Task: estimate the rVV10 result for CH₈N₄O₄Te in No. 2.
Answer: volume per atom 10 Å³/atom

Q: What does HSE06 give for TaSbRh₆ in No. 123 (-3.6% uniaxial deformation along [110])?
A: The volume per atom is 14 Å³/atom.

Q: What does PET-MAD-S 1.6 (machine-learned potential) give for Ca₂GeO₄ (calcium orthogermanate) in No. 139 (at 16 gigapascals)?
A: The G_VRH is 105.0 GPa, the VRH Young's modulus is 271.4 GPa, the elastic stiffness constant C11 is 378.0 GPa, the elastic stiffness constant C12 is 111.8 GPa, the elastic stiffness constant C13 is 145.3 GPa and the elastic stiffness constant C33 is 409.3 GPa.

Q: What does SCAN+rVV10 give for ZrS2 in P63mc (-0.5% biaxial strain in the (0001) plane)?
A: The calculated energy band gap is 1.3 eV.
Measurements on unstrained ZrS2 (P-3m1) find a band gap of 1.82 eV.

Q: What does WC give for TlIrNbLi in No. 216?
A: The lowest zone-center optical phonon frequency (negative if imaginary) is 146.8 cm-1.

Task: estimate the HSE06 result for SrSnO₃ (strontium stannate) in No. 74 (+2.4% uniaxial deformation along [010]).
Answer: electron effective mass 0.31 m₀

Q: What does PET-OMat-S+D3(BJ) (machine-learned potential) give for Mo₃S₄Se₂ in No. 8 (+1.5% isotropic strain within the (001) plane)?
A: The strain energy per atom is 2.551 meV/atom and the direction-averaged in-plane stress σip (positive for tension) is 1.486 GPa.

Task: estimate the HSE06 result for SnZrPb₂O₆ in No. 25 (-1% isotropic strain within the (001) plane).
Answer: volume per atom 14 Å³/atom

Task: estimate the RPA@r2SCAN result for Na₂KP in No. 160.
Answer: formation energy -0.4 eV per atom

Task: estimate the PBEsol result for Cd₃MgSTe₃ in No. 160.
Answer: formation energy -0.5 eV per atom

Q: What does HSE06 give for 4H-germanium?
A: The strong-absorption edge at α = 10 × 10⁴ cm⁻¹ is 2.049 eV, the reflectance at 589 nm is 43.50 %, the index of refraction at 589 nm is 4.806, the extinction coefficient κ (λ = 589 nm) is 0.559, the index of refraction at 193 nm is 1.190 and the extinction coefficient κ (λ = 193 nm) is 2.889.
Measurements on Ge (Fd-3m) find a refractive index of 4 (rounded).

Task: estimate the r2SCAN+rVV10 result for MoFeY₂CSi₂ in No. 8.
Answer: formation energy -0.6 eV per atom

Q: What does MACE-MPA-0 (machine-learned potential) give for GaNi₂Cr in No. 221 (remark: not the ground state)?
A: The formation energy is -0.1 eV per atom.

Task: estimate the PBEsol+SOC result for Ir4Mn in C2/m (at 8 GPa).
Answer: magnetization M 0.0 Bohr magnetons per atom

Task: estimate the HSE06 result for α-Ga2O3 in R-3c.
Answer: calculated energy band gap 4.6 eV
In the lab, it shows a band gap of 5.1 eV (α, corundum).

Q: What does MACE-MPA-0 (machine-learned potential) give for CrPt4Ag3 in I4/mmm?
A: The G_VRH is 56.81 GPa, the VRH Young's modulus is 151.2 GPa, the elastic stiffness constant C11 is 202.8 GPa, the elastic stiffness constant C12 is 133.1 GPa, the elastic stiffness constant C13 is 120.1 GPa and the elastic stiffness constant C33 is 192.7 GPa.

Q: What does PBEsol give for EuBa₂Sb₂ in No. 164?
A: The elastic stiffness constant C44 is 14.91 GPa, the highest spin magnetic moment among all atomic sites is 6.655 Bohr magnetons, the νH is 0.322, the longitudinal wave speed cL in a polycrystal is 2.816 km s⁻¹, the S-wave velocity of the polycrystalline material is 1.444 km s⁻¹ and the elastic-constant Debye temperature TD is 140.9 K.

Q: What does r2SCAN+SOC give for Cu₂SnIn in No. 164 (P-3m1 chemical order, 25% hetero-pairs)?
A: The near-Fermi-level density of states (DOS, window half-width ≈ 0.4 eV) is 0.343 states/eV per atom.

Q: What does EAM (force field) give for W₅Ta₄ in No. 139?
A: The G_VRH is 108.3 GPa, the VRH Young's modulus is 284.1 GPa, the elastic stiffness constant C11 is 370.8 GPa, the elastic stiffness constant C12 is 197.4 GPa, the elastic stiffness constant C13 is 189.4 GPa and the elastic stiffness constant C33 is 369.1 GPa.

Task: estimate the PBEsol result for Ge₂N₂O in No. 44 (-1% isotropic strain within the (100) plane).
Answer: lowest zone-center optical phonon frequency (negative if imaginary) 182.7 cm-1, mean high-frequency relative permittivity 4.172 and isotropically averaged refractive index n(λ → ∞) 2.043
Measurements on Ge2N2O (phase not stated) find a refractive index of 1.8 (film, GeO2 layer nitrided by long ammonia anneal).

Task: estimate the r²SCAN result for GaIn₃P₂Sb₂ in No. 38.
Answer: formation energy -0.2 eV per atom

Task: estimate the LDA result for YCaSe₂ in No. 194 (remark: doubtful: it includes the strain energy of another functional's geometry).
Answer: formation energy -2.0 eV per atom

Task: estimate the r2SCAN+rVV10 result for SbSe₂ in No. 205.
Answer: calculated energy band gap 0.0 eV

Q: What does r2SCAN+D3(BJ) give for Zr₃Te₂ in No. 139 (-3% isotropic strain within the (001) plane)?
A: The a is 3.635 Å, the lattice parameter c is 18.46 Å, the D_calc is 7.201 g/cm3, the average nearest-neighbor distance is 2.927 Å, the minimum first-shell distance around Te is 2.882 Å and the longest Te–neighbour distance in the first coordination sphere is 3.106 Å.